Calculated properties

Calculations on the CuAl5(001) surface [P2/m] (20.0 Å film) with PW91 yield a density of states within about 0.2 eV of the Fermi level of 0.371 states/eV per atom.
With DFT (r2SCAN), we obtain for the Ta2NbSi6(001) surface [C222] (6.6 Å film) a density of states within about 0.2 eV of the Fermi level of 0.742 states/eV per atom.